Calculated properties

When SSeTi (space group R3m) is calculated with PBE+D3(BJ), the avg. Fermi velocity vF is 2.029 10⁵ m/s.